Computed values

[rev-vdW-DF2] AlPN2 (C2/m): average P-site bond length (3 nearest neighbors) = 1.724 angstrom